reaction Si3H8* → SiH3SiH2* + SiH3* on the Co/Si termination of CoSi(100) precovered by acac at 2.6 per nm², 1.56 nm² cell, acac: acetylacetonate
functional: optB88-vdW//rev-vdW-DF2
remark: the same calculation in rev-vdW-DF2 missed its lab check on clean surfaces' barriers
reverse activation barrier from the separately adsorbed products: 0.71 eV
energy of the transition state relative to the gas-phase reactant: -0.38 eV

N2* dissociation to 2 N* on NH/Ru(10-15) at a coverage of 8.9 NH/nm², 1.35 nm² cell
functional: rev-vdW-DF2
remark: this method missed its lab check on clean surfaces' barriers; the layer rearranges into a higher form than its reference, and a lower one may exist; the barrier may be too high, as the path starts above the reactants' lowest state
reverse activation barrier from the separately adsorbed products: 1.09 eV

elementary step Si3H8* → SiH3SiH2SiH2* + H* on NbSi2(10-12) (Si termination) with CH3 pre-adsorbed at 7.8 per nm², 1.53 nm² cell
functional: r²SCAN+rVV10//rev-vdW-DF2
remark: the same calculation in rev-vdW-DF2 missed its lab check on clean surfaces' barriers; the surface itself rearranges; an adsorbed state may be short-lived; may include a further rebuilding of the surface; getting through the layer probably has a higher barrier; the top lies below the separated reactants or products
reverse activation barrier from the separately adsorbed products: 0.30 eV

the reaction SiH3Cl* → SiH3* + Cl* on Ni/Si-terminated NiSi(111) precovered with 1.3 iPr-amd per nm², 1.54 nm² cell, iPr-amd: N,N'-diisopropylacetamidinate
functional: optB88-vdW//rev-vdW-DF2
remark: the same calculation in rev-vdW-DF2 missed its lab check on clean surfaces' barriers; only an estimate, as no saddle converged
reverse activation barrier from the separately adsorbed products: 1.47 eV
energy of the transition state relative to the gas-phase reactant: -0.21 eV

*N2O → *N2 + *O on CO*-precovered Mo(110), 10.7 CO* nm⁻², 1.12 nm² cell
functional: rev-vdW-DF2
remark: this method missed its lab check on clean surfaces' barriers; the layer rearranges into a higher form than its reference, and a lower one may exist
reverse activation barrier from the separately adsorbed products: 2.77 eV

the reaction Si2H6* → SiH3SiH2* + H* on Si-terminated Mo3Si(110) precovered with 3.7 PF3 per nm², 1.35 nm² cell
functional: RPBE//rev-vdW-DF2
remark: the layer rearranges into a higher form than its reference, and a lower one may exist
reverse activation barrier from the separately adsorbed products: 0.38 eV
energy of the transition state relative to the gas-phase reactant: 0.41 eV
energy of the transition state less that on the clean surface, both relative to the gas: 1.02 eV

reaction Si2H6* → 2 SiH3* on Rh(111) precovered with 1.3 hfac per nm², 1.57 nm² cell, hfac: hexafluoroacetylacetonate
functional: r²SCAN+rVV10//rev-vdW-DF2
remark: the same calculation in rev-vdW-DF2 missed its lab check on clean surfaces' barriers; the path may rise further; only an estimate, as no saddle converged; the slab's lower magnetic state isn't used; further bonds break past the saddle
reverse activation barrier from the separately adsorbed products: 5.44 eV
energy of the transition state relative to the gas-phase reactant: -0.21 eV

reaction Al(CH3)* → Al* + CH3* on Al/Rh-terminated RhAl(110) precovered with 4.0 Cl per nm², 1.01 nm² cell
functional: r²SCAN+rVV10//rev-vdW-DF2
remark: the same calculation in rev-vdW-DF2 missed its lab check on clean surfaces' barriers; the layer rearranges into a higher form than its reference, and a lower one may exist; an adsorbed state may be short-lived; the barrier may be too high, as the path starts above the reactants' lowest state
reverse activation barrier from the separately adsorbed products: 0.30 eV

*AlCl3 → *AlCl2 + *Cl on AlCl*-precovered Ir(111), 4.8 AlCl* nm⁻², 1.03 nm² cell
functional: r²SCAN+rVV10//rev-vdW-DF2
remark: the same calculation in rev-vdW-DF2 missed its lab check on clean surfaces' barriers
reverse activation barrier from the separately adsorbed products: 0.32 eV
energy of the transition state relative to the gas-phase reactant: -2.02 eV
energy of the transition state less that on the clean surface, both relative to the gas: 0.13 eV